Formula  Symmetry  Theory  Remark  CBM effective mass [mₑ]
Mg4ZnO5  I4/mmm  DFT-PBEsol  -  0.34
Bi1 Cl6 Fr1  R$\bar{3}$, #148  DFT-PBEsol  doubtful  1.03
Ag1 Br3 Fr4  Cmmm, #65  r²SCAN+SOC  -  0.52
F7 In1 Lu2  Cmmm, #65  DFT-r2SCAN  -  0.97
Cd1 O5 Zn4  I$\bar{4}$m2, #119  DFT-HSE06  -  0.23
Al2 Ga2 N3 P1  Cmm2, #35  DFT-r2SCAN  -  0.25
As1 Cs1 Mg4 P2  P4/mmm, #123  DFT-PBEsol  -  0.34
Ca2CN2BrI  Cm  DFT-PBEsol  doubtful: two programs disagree under PBEsol  0.79
Ba2 Cd1 Mg1 Se6 Zn2  C2/m, #12  DFT-r2SCAN  -  0.41
CsGeSbCl6  P312  DFT-r2SCAN  -  0.88
RbKAuAs  P21/m  SG4  -  0.32
O6 Pd1 V2  C2/m, #12  DFT-PBEsol  -  1.74
Ag2 Al2 S2 Se1 Te1  P1, #1  DFT-PBEsol  -  0.16
cesium hexafluoroosmate(V) (CsOsF$_{6}$)  R$\bar{3}$m, #166  DFT-PBEsol  doubtful  5.19
Cd1 Ge1 Na2 Se4  I$\bar{4}$, #82  r²SCAN+D3(BJ)-ATM  -  0.26
Ag2 Bi1 Br1 Cl5 Na1  P1, #1  TM  -  1.05